DFT results

Formula; Symmetry; System; Theory; Remark; Result
orthorhombic Sr5Au2Ga; Fmmm; Hg_Ga defect, sublattice concentration 1/4; r²SCAN+SOC; doubtful: it includes the strain energy of another functional's geometry; ΔE_sub -0.53 eV
TiCo2Ni3Al4; P4mm; -; vdW-DF2; doubtful: it includes the strain energy of another functional's geometry; formation enthalpy -0.55 eV atom⁻¹
tetragonal BaTiPt; P4/nmm; (100) face, 11.3 Å thin film; r²SCAN+SOC; -; WF 2.73 eV
monoclinic MoSn4S10; C2/m; 2D slab, 1L; rVV10; -; total magnetic moment per atom 0.06 μB per atom
Ga2SiTe; I-42d; -; DFT (PBEsol); -; "hole conductivity effective mass (directional harmonic mean) 0.130 m_0; shear modulus (VRH average) 31.46 GPa; Young's modulus (Voigt–Reuss–Hill average) 79.68 GPa; C11 85.38 GPa; C12 42.73 GPa; C13 41.52 GPa"
tetragonal NbRh2Pt; P4/mmm; -; hybrid DFT (HSE06); -; mean density of states in a window of roughly ±0.4 eV centred on EF 0.459 states/eV per atom
tetragonal LuSbO4; P4/nbm; -; TASK; -; calculated band-gap energy 3.50 eV
monoclinic La4PtAu2Pb; Cm; -; DFT (r2SCAN); -; "average bond length from Au to its 9 closest atoms 3.204 angstrom; average bond length from Pt to its 9 closest atoms 3.205 angstrom"